{"compound": "wurtzite-type AlN with yttrium substituted on 8.33% of the cation sites", "system": "(0001) film at +3% biaxial strain, one quasi-random Al44Y4N48 cell, uniform polarization reversal through the layered hexagonal structure", "method": "r²SCAN+rVV10", "remark": "not checked against measurements", "switching barrier [meV per formula unit]": 207.9, "energy of the reversed state relative to the start, with the dopants left in place [meV per formula unit]": 0.5}
{"compound": "solid C16H48SeSi8 (SMILES C[Si](C)(C)[Si]1([Si](C)(C)C)[Se][Si]([Si](C)(C)C)([Si](C)(C)C)[Si](C)(C)[Si]1(C)C)", "system": "molecular crystal, space group P2/c, 2 formula units per primitive cell", "method": "rev-vdW-DF2", "density [g/cm³]": 1.158, "lattice constant along the unique axis [Å]": 8.552}
{"compound": "c-ZrO2 (100) slab in vacuum (Fm-3m, 6 cation layers)", "system": "with 1 H2O taken up on each face per 26 Å² cell", "method": "LDA on r²SCAN+rVV10 geometries", "remark": "the same calculation in r2SCAN+rVV10 missed its lab check; the film left that phase as it relaxed, and what it became depends on the search; the bare film was held to its symmetry", "energy change from the bare film (per H2O taken up, negative if favorable) [eV]": -3.814}
{"compound": "the reaction Ru(Me-amd)2(CO)2* → Ru(Me-amd)(CO)2* + Me-amd* on Ru(10-15) precovered with 11.8 H per nm²", "system": "1.69 nm² cell, Me-amd: N,N'-dimethylacetamidinate", "method": "rev-vdW-DF2", "remark": "the barrier may be far too high, as the path may not begin at the reactant's lowest pose; the saddle has no imaginary mode on a rigid slab", "Ru-N distance in the transition state (breaking bond) [Å]": 2.34, "net Bader charge on the adsorbate in the transition state [e]": -0.91, "zero-point correction to the forward barrier [eV]": 0.00}